Computed values

Crystal; Space group; Case; Theory; Remark; Result
Cd2SnCuO4; P4mm; -; GGA-PBE; without LO-TO splitting; maximum zone-center phonon frequency (no LO-TO splitting) 521 cm-1
ordered Ga0.75Al0.25As; Pmm2; (100) plane strained biaxially by +2%, remaining dimensions unchanged; PET-OMAD-S (machine-learned potential); -; "elastic strain energy 8.575 meV atom⁻¹; avg. in-plane stress (+ = tension) 2.867 GPa"
ordered In0.5Al0.5P; P3m1; -; GGA-PBEsol; -; "polycrystalline shear modulus in the Voigt-Reuss-Hill approximation 36.99 GPa; aggregate Young's modulus Y (VRH) 95.41 GPa; stiffness matrix element C11 128.4 GPa; stiffness matrix element C12 54.02 GPa; stiffness matrix element C13 40.69 GPa"
Li4Co3TeO8; R-3m; -; PBE+U; -; ΔH_f -1.78 eV per atom